CuCrS2 (R-3m): calculated and measured properties

Lattice constant a: calculated: PBEsol 3.467 Å | measured: 3.482 Å (rhombohedral)
Lattice constant c: calculated: PBEsol 20.29 Å | measured: 18.686 Å (rhombohedral)